Computed values

According to hybrid DFT (HSE06), Bi substituting for Sb in In3P2Sb (space group P3m1) (1 in 4) has a theoretical occupied-unoccupied gap of 0.094 eV.
According to DFT (PBEsol), S incorporated on the N sublattice (next to 4 Y) in orthorhombic Y₂CN₃Br (space group #65) (1 in every 12 substituted) (remark: doubtful) has a total magnetization of the cell of 0.259 μ_B and a maximum spin magnetic moment on a single atom of 0.036 μ_B.
According to MACE-MPA-0 (machine-learned potential), the (110) surface of Re2AlB2 (space group Cmmm) (8.8 Å film) has a surface energy of 2.59 J m-2.
At the HSE06@PBE level, an atomically thin sheet of rhombohedral B₂O₃ (space group #167) (4 monolayers) shows a theoretical lowest direct bandgap of 7.141 eV.
According to DFT (r2SCAN), MnFeNi (space group P3m1) has a D(E) averaged from about 0.2 eV below to about 0.2 eV above EF of 1.209 states/eV per atom and a Fermi velocity averaged over the Fermi surface of 2.908 10⁵ m/s.
At the DFT (LDA) level, a diamond-cubic Ge(0 0 1) slab (space group #227) (slab thickness 4.3 Å, H-passivated) shows a valence band maximum below the vacuum level of 5.43 eV.
According to DFT (LDA), Cl incorporated on the C sublattice in rhombohedral HfTaC₂ (space group #166) (12.5% Cl-doped) has an a of 3.234 Å, a unit-cell edge length c of 15.86 Å, an average distance from the dopant site to its 6 nearest neighbors of 2.479 Å and a change in cell volume per atom of 5.516 %.
At the optB86b-vdW level, a tetragonal Lu₂Pd₂In(1 0 0) slab (space group #127) (3.8 Å thin film) (remark: doubtful: it includes the strain energy of another functional's geometry) shows a surface energy of 1.50 J m-2.